{"formula": "the aqueous cleavage of the Si-O bond of Si(OH)2F-OSi(OH)3 (a cluster model of SiO2) by HO2⁻ (keeping its O-O bond)", "case": "3 further explicit waters, etchant at 1 mol/L, associative path", "xc": "LC-ωPBE-D3(BJ)/SMD//B3LYP-D4", "remark": "this method missed its lab check", "Δ‡G at 25 °C (greatest increase from the reactants or any preceding local minimum) [kJ mol⁻¹]": 55.8, "per-bond log10 TST rate (rate in s⁻¹) for 1 M etchant at T = 25 °C": 3.0}
{"formula": "Mo(CH2CHCH2) adsorbed on Mo(321)", "xc": "rev-vdW-DF2", "nearest-neighbor distance from adsorbate Mo to surface Mo [Å]": 2.40, "d_min(C–Mo), adsorbate C to surface Mo [Å]": 2.16, "longest C–H bond in the adsorbed species [Å]": 1.14, "C–C bond length in the adsorbate [Å]": 1.46, "molybdenum–carbon bond length in the adsorbate [Å]": 2.48, "molybdenum–hydrogen bond length in the adsorbate [Å]": 2.15}
{"formula": "the reaction Nb(N(CH3)2)5(g) + 15/2 SiH2I2(g) → NbSi2(s) + 2 SiI4(g) + 7/2 SiI2(g) + 5 HCN(g) + 10 H2(g) + 5 CH4(g)", "xc": "CCSD(T) with measured sublimation enthalpies and rev-vdW-DF2's formation energy of the solid", "reaction enthalpy at 298 K [eV]": 7.11}
{"formula": "hydrogen interstitial near the heterointerface of an amorphous HfO₂ film on amorphous InGaZn₄O₇", "case": "3.4 Å from interface 1 in a-InGaZn₄O₇, bonded to 1 O for q = +1 and to 2 Zn for q = -1", "xc": "HSE", "remark": "one site in one model; shallow levels aren't counted", "charge state stable throughout the band gap of amorphous InGaZn₄O₇ [e]": 1}